First-principles data

r2SCAN gives Ga on Al's site next to interstitial H in wurtzite AlN in P63mc (charge +1, Cs symmetry, local vibrational mode: the only one, mainly a stretch of N-H) (remark: the structure may be metastable in r2SCAN) a harmonic frequency of 3582 1/cm, an ω_harm (defect H → D) of 2606 1/cm and a harmonic wavenumber after ¹⁴N → ¹⁵N isotope substitution at an N site 1.01 Å from the defect H atom of 3576 1/cm.
PBEsol gives the band of the twist of SiH2 bonded to Cl and Si (one mode per cell) at the reacting site before the step SiH2Cl* → SiH* + HCl(g) (at two bonded surface atoms (Si-SiH2Cl and Si-H)) on otherwise H-passivated (110) surface of Si (simulation cell of 1.3 nm²) a harmonic vibrational frequency of 656 1/cm.
r2SCAN-D4//ωB97X-D3(BJ) predicts that an intermediate of the gas-phase reaction HfCp2Cl2 + HOSiH2OSiH2OH → Hf(OSiH2OSiH2OH)CpCl2 + CpH (singlet, whose only reacting bonds are the old H-O and the new Hf-O and the new H-C; path: direct proton transfer from the second OH; second reactant: a molecular model of a pair of neighbouring silanols; surface modeled: silica) (remark: not checked against measurements) has a 298 K enthalpy referenced to the isolated reactants of -71.0 kJ/mol.
HSE06 ΔSCF on r2SCAN geometries gives Al on Ge's site next to interstitial F in diamond-cubic Ge in Fd-3m (at the measured lattice, charge 0, atom: Ge with 1 Al at 2.42 Å and 3 Ge at 2.43 to 2.44 Å, 2.4 Å from the defect) (remark: such values missed their lab check; one k-point can split like atoms by about 0.3 eV) a Ge 2p XPS chemical shift relative to the defect-free host of -0.43 eV.
PBEsol ΔSCF on r2SCAN+rVV10 geometries gives an O atom (bonded to C and Hf, and to Si of the surface; O-C 1.44 Å, O-Hf 2.14 Å, O-surface Si 1.75 Å) of intact adsorbed Hf(OMe)4 on amorphous SiO₂ after drying, with 1.4 free OH/nm² and exposed, strained Si centers (at a coverage of 0.69/nm²) (remark: not checked against measurements; one small patch, and a learned potential made the glass; the surface is metastable, as it has a lower form; at best metastable, as a reacted form is lower) an O 1s BE shift (ref. O bound to C and Hf in Hf(OMe)4 vapor) of 2.43 eV.
r2SCAN predicts that a Ga atom (bonded to 5 O at 1.85 to 1.99 Å) in amorphous InGaZnO_x (In/Ga/Zn molar ratio 2/3/1) (pristine, quenched model 2) (remark: such values missed their lab check; a learned potential made the glass) has a ⁷¹Ga quadrupole coupling C_Q (eQV_zz/h) of -6.7 MHz and an electric-field-gradient (EFG) asymmetry η of 0.56.
r2SCAN predicts that interstitial H in amorphous Ga-Zn oxide (Ga:Zn = 2:1) (charge +1, as a hydroxyl whose O is bonded to Ga at 1.89 Å, Zn at 2.10 Å, with the next O 1.57 Å from H) (remark: a learned potential made the glass; this method's wavenumbers just missed their lab check) has an ω(O-H), harmonic stretch of 2987 1/cm, a R_O-H of 1.000 Å and a Bader charge of H of 0.62 e.
DD-PBE0 gives one F atom replacing one O atom in amorphous In-Ga-Zn oxide (In:Ga:Zn atomic ratio 3:1:1) (in place of an O atom that was bonded to four In atoms at 2.12, 2.24, 2.34 and 2.37 Å) (remark: a learned potential made the glass; not checked against measurements; one site in one model; the ion has left its site, so it's more like an interstitial near a neutral vacancy; a lower form of another sort isn't counted) a trap depth E_c − E_t (-/+) of -0.72 eV.
rev-vdW-DF2 predicts that CHCHC(O)CHCC* → CCHC(O)CHCC* + H* on Rh(211) has a d_TS(C-H), breaking bond of 1.59 Å, an imaginary frequency of the transition state (magnitude, rigid slab) of 767 1/cm, a net QTAIM charge on the adsorbate in the transition state of -1.11 e and a change in forward activation energy on including zero-point energy of -0.14 eV.
optB88-vdW//rev-vdW-DF2 predicts that Si2H6 adsorbed on Si-terminated NbSi2(10-12) precovered with 5.2 I per nm² (1.53 nm² cell) (remark: the same calculation in rev-vdW-DF2 missed its lab check on clean surfaces; the surface itself rearranges; an adsorbed state may be short-lived) has a chemisorption or physisorption energy (negative if bound) of -0.55 eV.
HSE06-D3(BJ)//r2SCAN+rVV10 with a ωB97M-V cluster correction gives the reaction SiHCl(g) → SiHCl* (addition to dangling bonds; the Si atom bridges the two sites) at two bonded surface atoms (bare Ge and bare Ge) on H-terminated Si(110) except at the reaction site (surface supercell of 1.25 nm²) (remark: not checked against measurements) a reaction energy from separated reactants to product of -2.25 eV.
transition-state theory on HSE06-D3(BJ)//r2SCAN+rVV10 gives tetrakis(dimethylamido)hafnium adsorbed on a full inhibitor layer of (dimethylamino)trimethylsilane (bound by SiMe3(NMe2) + H* → SiC3H9* + C2H7N; 3.0 per nm²), less one molecule per cell, on hydroxylated m-ZrO₂(1̄11) with 4.5 bridging OH/nm² (supercell area of 1.33 nm²) (remark: not checked against measurements; with estimated vibrations) a log10 of the rate coefficient for molecular desorption in s⁻¹ at 150 °C of 11.5.
ωB97X-D3(BJ) predicts that the gas-phase complex formed between HfCl₄ and Si(OH)(OSiH₃)₃ before they react to yield Hf(OSi(OSiH₃)₃)Cl₃ and HCl (singlet; second reactant: a molecular model of a lone silanol; surface modeled: silica) has an entropy change from the isolated reactants at 298 K and 1 bar of -220.4 J/(mol K), a d(Hf–O) of the additional bond between the reactants of 2.33 Å, a Mayer bond order (MBO) of the additional Hf–O bond linking the reactants of 0.27 and a Σq_Hirshfeld (atoms of reactant 1) of -0.25 e.
r2SCAN-D4/SMD//B3LYP-D4 with no outer waters and a literature proton hydration energy gives the aqueous equilibrium [Sn(H2PO4)(H2O)4]⁺ ⇌ [Sn(HPO4)(H2O)3] + H2O + H⁺ (ligand, in any protonation state: phosphate) (remark: the same calculation in ωB97M-V/SMD missed its lab check; the method's mean absolute error on like measurements is 4.0 log units) a −log K_a at 25 °C of -0.7.
ωB97M-V//ωB97X-D3(BJ) gives the gas-phase dissociation HfCp2F2⁻ → HfCpF2⁻ + Cp (remark: not checked against measurements; more diffuse functions might bind the anion more; the ion is at best metastable; a dipole-bound anion wouldn't show in this basis) an energy of dissociation at 0 K of 3.32 eV.
transition-state theory on optB88-vdW//r2SCAN+rVV10 gives tetrakis(tert-butoxo)hafnium adsorbed on a full inhibitor layer of trimethoxy(propyl)silane (bound by Si(nPr)(OMe)3 + H* → SiC5H13O2* + CH4O; 2.5 per nm²) on amorphous HfO2 with 6.7 OH per nm² (1.19 nm² cell) (remark: not checked against measurements; crowded by its periodic images; one patch of a glass that a learned potential made; with estimated vibrations) a log10 of the rate coefficient for molecular desorption in s⁻¹ at 150 °C of 6.9, a log10 of the rate coefficient for molecular desorption in s⁻¹ at 250 °C of 9.6 and a log10 of the rate coefficient for molecular desorption in s⁻¹ at 350 °C of 11.4.
ωB97M-V//r2SCAN+rVV10 predicts that the etch step *TiF2 + HCl(g) → *TiF2-Cl + H (on 1 O) (HCl splitting its H-Cl bond) on fluorinated rutile TiO₂(110) surface with 5.2 terminal and 5.2 bridging F atoms per nm² (site containing one Ti center with initial ligands O (1.86, 1.90, 1.90, 2.02 Å) and F (1.97, 1.97 Å), 1.15 nm² slab cell) (remark: not checked against measurements; sensitive to the slab's thickness; the surface is metastable, as it has a lower form) has an adsorption energy of the reactant in the initial state, negative when bound of -0.21 eV.
transition-state theory on r2SCAN+rVV10 predicts that (diisopropylamino)silane adsorbed on a full inhibitor layer of butanethiol (bound by BuSH → C4H9* + S* + ½ H2; 2.7 per nm²), less one molecule per cell, on clean (110) facet of W (supercell area of 1.48 nm²) (remark: not checked against measurements; with estimated vibrations) has an Arrhenius activation energy for molecular desorption (250 °C) of 3.16 eV, a log10 of the desorption prefactor of the molecularly adsorbed species in s⁻¹ at 250 °C of 18.7, a log10 of the rate coefficient for molecular desorption in s⁻¹ at 150 °C of -19.0, a log10 of the rate coefficient for molecular desorption in s⁻¹ at 250 °C of -11.7 and a log10 of the rate coefficient for molecular desorption in s⁻¹ at 350 °C of -6.9.
PBEsol on HSE06 geometries gives a Si dangling bond (backed by two Si and one O) (charge 0; spin moment 1 μB; 0.8 Å into the Si from the interface; nearest its centre are Si at 0.0 Å, O at 1.6 Å and Si at 2.3 Å) in a stack of SiO2 on Si(001) under 1.5% biaxial compression (remark: atoms' shifts narrowly missed their lab check; one small model of the interface) a defect-induced initial-state Si 2p core-level shift for one atom 0.0 Å from the defect center of 0.34 eV, a defect-induced initial-state O 1s core-level shift for one atom 1.6 Å from the defect center of 0.22 eV, an initial-state Si 2p BE shift due to the defect for the atom with the lower of 2 distinct values 2.3 Å from its center of -0.01 eV, a defect-induced initial-state Si 2p binding-energy shift for one atom 2.3 Å from the defect center (higher-valued of 2 site types at that distance) of 0.16 eV, a defect-induced initial-state O 1s core-level shift for one atom 3.0 Å from the defect center of 0.10 eV and a defect-induced initial-state Si 2p core-level shift for one atom 3.2 Å from the defect center of 0.08 eV.
PBE0-D3(BJ)//ωB97X-D3(BJ) predicts that the gas-phase dissociative ionization e⁻ + W(SiMe3)F5 → WF5 + SiMe3⁺ + 2 e⁻ (remark: not checked against measurements) has a reaction threshold energy from thermochemistry at 0 K of 8.13 eV.
r2SCAN+rVV10 predicts that Hf₀.₅Zr₀.₅O₂ with the monoclinic P21/c structure and dual cation substitution by Sc (3.12%) and Ta (3.12%) (0 GPa, Hf₁₅Zr₁₅ScTaO₆₄ quasirandom supercell, single configuration) has a cell angle beta of 99.2 ° and a unit-cell volume per cation site of 34.50 Å^3.
B2GP-PLYP-D3(BJ)//ωB97X-D3(BJ) gives the gas-phase dissociative electron attachment e⁻ + S(OH)(OEt) → S(OEt)⁻ + OH (remark: not checked against measurements) a reaction threshold energy from thermochemistry at 0 K of 1.42 eV.
CCSD(T)//ωB97X-D3(BJ) predicts that the dissociation of SiHFCl into SiHF and Cl in the gas phase (remark: not checked against measurements) has a dissociation energy at 0 K of 3.32 eV.
r2SCAN gives ZB AlN containing 16.7% neodymium (cation basis) (0 GPa, Al₄₀Nd₈N₄₈ quasirandom supercell, single configuration) (remark: not checked against measurements) an a lattice parameter of 4.547 Å.
PBE0-D4//rev-vdW-DF2 predicts that solid Zn(C9H16NO)2 (C9H16NO has SMILES CCCCN=C(C)C=C(C)[O-]) (molecular crystal, space group P-1, 2 formula units per primitive cell) (remark: the same calculation in rev-vdW-DF2 missed its lab check on differences between like compounds; melting and decomposition are ignored; this method overstates metal-organics' vapor pressures, on average over tenfold) has a common logarithm of the equilibrium vapor pressure in Pa at 25 °C of -2.3, a common logarithm of the equilibrium vapor pressure in Pa at 125 °C of 3.1, a common logarithm of the equilibrium vapor pressure in Pa at 175 °C of 4.9, a common logarithm of the equilibrium vapor pressure in Pa at 225 °C of 6.3 and a sublimation temperature T_sub at a vapour pressure of 1 mmHg of 376 K.
PBE0-D3(BJ)//ωB97X-D3(BJ) gives the gas-phase dissociative electron attachment e⁻ + SiMe3(OPh) → SiMe3⁻ + OPh (remark: not checked against measurements) a reaction threshold energy from thermochemistry at 0 K of 3.38 eV.
ωB97M-V/SMD//B3LYP-D4 gives hydrolysis of the Si–N bond in the silicon nitride cluster model Si(OH)₃-NHSiH₃ by water in aqueous solution (neat H₂O, associative path, 3 added explicit H₂O) (remark: this method missed its lab check; ωB97M-V's Si-N barriers are far below those from measured etch rates) an effective activation Gibbs energy at 25 °C (maximum rise above the lowest preceding minimum, reactants included) of 88.9 kJ/mol and a log10 k (Eyring, per bond, k in s⁻¹, 25 °C, pure water) of -2.8.
HSE06 (relaxed in HSE06) predicts that a substitutional fluorine impurity (F_O) in amorphous InGaZnO₄ prepared by melt quenching at 3 K/ps (O site originally coordinated by Ga (1.84 Å) and two In (2.06 and 2.12 Å)) (remark: a learned potential made the glass; not checked against measurements; one site in one model) has a trap depth E_c − E_t (-/+) of -0.77 eV.
dielectric-dependent r2SCAN hybrid on r2SCAN geometries predicts that Ti on Si's site at the Si core of the basal 30° Shockley partial in carborundum in P6₃mc (4H polytype, Burgers vector 1/3⟨1-100⟩, line along ⟨11-20⟩, glide plane (0001), core structure: glide set, with its core atoms paired along the line, one defect per 12.3 Å of line) (remark: the same calculation in r2SCAN missed its lab check in Si) has a binding energy to the dislocation in charge state 0 (positive = attractive) of 0.64 eV.
PW6B95-D3(BJ)//ωB97X-D3(BJ) gives the reactant complex of the gas-phase abstraction Ru(PhEt)(chd) + OH → Ru(cyclo[C(CHCH3)CHCHCHCHCH])(chd) + H2O (doublet; PhEt: ethylbenzene, chd: 1,3-cyclohexadiene) (remark: not checked against measurements) a 298 K enthalpy referenced to the isolated reactants of -136.6 kJ/mol.
r2SCAN+rVV10 with PBEsol's Born charges and ε∞ predicts that SrTiO₃ (perovskite) (stress-free, space group Cc, pseudocubic axes a ≤ b ≤ c, single domain at 0 K and fixed strain) (remark: this method missed its lab check; functionals disagree on whether it's polar; the soft mode is very sensitive to the pseudopotentials; seems to include a switch that may be irreversible; the cell is polar, so this may be a frozen ferroelectric's response; its symmetry isn't settled; omits the quantum motion that keeps real SrTiO3 non-polar) has a dielectric constant along a between fields of ±1 MV/cm of 239, a change in a-axis polarization from 0 to 1 MV/cm for the field polarity with the smaller response of 12.93 μC/cm², an energy storage density (ESD) at 1 MV/cm in the stiffer of the ±a directions of 4.84 J/cm³, an a-axis polarisation induced by a field of 1 MV/cm in the more polarisable sense of 29.14 μC/cm² and an a-axis stored energy density U at 1 MV/cm for the softer polarity of 5.00 J/cm³.
a collision-limit estimate on PBE0-D3(BJ) predicts that the gas-phase reaction NbCl5(NCMe) → NbCl5 + MeCN (NCMe: acetonitrile) (remark: not checked against measurements) has a log10 of an upper bound on the high-pressure rate constant in s⁻¹ at 200 °C of 9.2, a log10 of an upper bound on the high-pressure rate constant in s⁻¹ at 300 °C of 10.5 and a log10 of an upper bound on the high-pressure rate constant in s⁻¹ at 400 °C of 11.5.